Computed values

A sulfur atom occupying a carbon lattice site adjacent to a silicon vacancy (S(C)–V(Si)) in 4H-silicon carbide (4H polytype, charge 0, spin 1, on the hexagonal site of C and the hexagonal site of Si, about Cs symmetry, nucleus: C with 3 Si at 1.82 Å, 3.33 Å from the atom with the most spin) was studied in PBEsol on HSE06 geometries, where its ¹³C Fermi contact term a equals 42.4 MHz, its b(¹³C) (where A∥ = a + 2b) equals 18.2 MHz and its net unpaired spin inside the atomic Voronoi polyhedron equals 0.425 electrons.
Within HSE06, cobalt on a lattice site (Co(C)) in carbon in No. 227 (charge -1, spin 1, about C3v symmetry, nucleus: C with 3 C at 1.49 to 1.52 Å and 1 Co at 1.76 Å, 1.76 Å from the atom with the most spin, mean of 3 alike) is found to have a ¹³C Fermi contact term a of 3.03 MHz, a b(¹³C) (where A∥ = a + 2b) of 9.36 MHz, a net unpaired spin inside the atomic Voronoi polyhedron of 0.141 electrons, a spin-up minus spin-down s occupation in the atom's PAW sphere of 0.003 electrons and a p-projected spin magnetization within the atom's PAW sphere of 0.080 electrons.